{"compound": "TaOI3", "space_group": "P21/m", "system": "(20-1) surface", "method": "r2SCAN+rVV10", "surface energy [J/m²]": 0.12}
{"compound": "Hf5C3Te", "space_group": "P-62m", "system": "(0001) surface", "method": "r²SCAN", "surface energy [J/m²]": 0.07}